DFT results

| compound | system | method | Bader charge on the reacting N atom in the transition state [e] | Bader charge on the reacting Ni atom in the transition state [e] | Bader charge on the reacting C atom in the transition state [e] |
|---|---|---|---|---|---|
| β-Si3N4(0001) with 6.0 NH2 and 6.0 NH per nm² | reaction Ni(CO)4 → Ni(CO)3* + CO (neutral ligand's displacement), 1.50 nm² cell | r2SCAN+rVV10 | -1.54 | 0.60 | 1.16 |